According to PET-OMat-S (machine-learned potential), Co4Ni [I4/m, #87] has an E_form of 0.01 eV atom⁻¹. According to DFT (PBEsol), Np3Sb4Y [Pm-3m, #221] has an E_form of -0.26 eV atom⁻¹. According to PET-OMat-S (machine-learned potential), Al3Ga3PAs5 [R3] has an E_form of -0.42 eV atom⁻¹. At the r2SCAN+rVV10 level, a 2D slab of ordered ZrS1.5Se0.5 [C2/m, #12] (1L) shows an E_form of -1.73 eV atom⁻¹.